Co3Mn4 in I4/mmm
functional: r2SCAN
incompressibility: 162 GPa

As2NbTi3 in I4mm
functional: r2SCAN
incompressibility: 158 GPa

CaGe3Ni in I4mm
functional: r2SCAN
incompressibility: 88 GPa

La2Se5Zr in Pnma
functional: r2SCAN
incompressibility: 66 GPa